First-principles data

La₂Mg₄PtAu (#38)
functional: r2SCAN
reflectance (450 nm): 60 %
reflectance (550 nm): 62 %
reflectance (633 nm): 62 %
reflectance (650 nm): 62 %

LaIn₂Sn₂ (#63)
functional: r2SCAN
reflectance (450 nm): 70 %
reflectance (550 nm): 71 %
reflectance (633 nm): 74 %
reflectance (650 nm): 75 %